{"formula": "orthorhombic CaF₇NaNi₂", "sg": "No. 74", "xc": "r2SCAN", "largest local magnetic moment (spin contribution) [Bohr magnetons]": 1.760}
{"formula": "Cu2FeSnS4", "sg": "Fmm2", "case": "+4.5% biaxial strain in the (100) plane, other dimensions held", "xc": "LDA", "largest local magnetic moment (spin contribution) [Bohr magnetons]": 2.902, "energy relative to the unstrained structure [meV atom⁻¹]": 39.20, "average in-plane normal stress (+ tensile, − compressive) [GPa]": 7.070}
{"formula": "monoclinic CoNa₂O₄Ru", "sg": "No. 12", "case": "(100) in-plane biaxial strain of +2.4%", "xc": "r2SCAN", "largest local magnetic moment (spin contribution) [Bohr magnetons]": 2.664}
{"formula": "β-TiCl3", "sg": "P63/mcm", "xc": "PBE", "largest local magnetic moment (spin contribution) [Bohr magnetons]": 0.164}